monoclinic VMo2PtS8 (No. 10) by rev-vdW-DF2 => average DOS within approximately ±0.4 eV of the Fermi level 0.506 states/eV per atom, spin polarization near the Fermi level 31.72 %, largest local spin magnetic moment μ_spin 1.097 μB
tetragonal HfSnS4 (No. 115) by HSE06 hybrid DFT => calculated electronic band gap 2.00 eV
LaIrGa2 (Cmcm) by optB86b-vdW (remark: doubtful: it includes the strain energy of another functional's geometry) => E_form -0.74 eV/atom
orthorhombic Mn5Fe (No. 65) by DFT (PBEsol) (remark: doubtful: the run may have ended in a false, metastable or unconverged electronic or spin state) => spin polarization near the Fermi level -5.64 %, G_VRH 127.5 GPa, VRH-averaged elastic modulus E 315.6 GPa, largest local spin magnetic moment μ_spin 1.501 μB
orthorhombic FeNiB2 (No. 74) by DFT-LDA => average DOS within approximately ±0.2 eV of the Fermi level 0.481 states/eV per atom, spin polarization near the Fermi level -35.86 %, largest local spin magnetic moment μ_spin 0.697 μB
cubic Rb3CrS4 (No. 217) by DFT (PBEsol) => crystallographic density D_x 3.028 g/cm3, mean nearest-neighbour (NN) spacing 2.524 angstrom, unit-cell edge length a 7.824 angstrom, d_avg (S site to first-shell neighbours) 2.120 angstrom
orthorhombic Sc6CoNi (No. 47) by DFT (PBEsol) => crystallographic density D_x 4.134 g/cm3, mean nearest-neighbour (NN) spacing 2.792 angstrom
C18H14N2O2Te2 (P21/c) by r2SCAN meta-GGA (remark: doubtful: it includes the strain energy of another functional's geometry) => E_form -0.05 eV/atom
hexagonal RuNi5Cu2 (No. 187) by DFT (PBEsol) => average DOS within approximately ±0.2 eV of the Fermi level 1.619 states/eV per atom, spin polarization near the Fermi level -64.28 %
SrMg3PbN4 (P-1), P1 order with 27% unlike pairs by evGW@r²SCAN (remark: doubtful: a label or description may not fit the structure that was computed) => calculated electronic band gap 1.50 eV
VMnPt4Al2 (P4mm), +2.25% shear strain between [100] and [001] by PET-OMat-S (machine-learned potential) => total energy per atom referenced to zero strain 1.837 meV atom⁻¹, τ 1.761 GPa
trigonal MgHg3Se3Te (No. 156), (11-20) in-plane biaxial strain of +1.5% by PET-MAD-S 1.6+D3(BJ) (machine-learned potential) => volume 30.2 Å3/atom
orthorhombic HfZrV6Ge4 (No. 38) by DFT (PBEsol) => volume 15.0 Å3/atom
rhombohedral In4Al3N7 (No. 160) by r2SCAN meta-GGA => hole conductivity effective mass (directional harmonic mean) 0.688 m_0
Ti8W (I4/mmm) by rev-vdW-DF2 => average DOS within approximately ±0.2 eV of the Fermi level 1.927 states/eV per atom
C5H8Cl8V2O5 (P21/c) by DD-r²SCANH => calculated E_g^dir 2.974 eV